Experimentally, undoped Cu2ZnSiS4 (wurtz-stannite, Pmn21) has a band gap of 3.1 eV (indirect, E parallel to c, extrapolated to 0 K). B1WC predicts that Te_S (site 1 of 3) in orthorhombic copper zinc silicon sulfide (substitution level 1/16) has a computed maximum bandgap in the neighbourhood of the Fermi energy of 2.169 eV and a computed gap between the highest occupied and lowest unoccupied levels of 2.169 eV.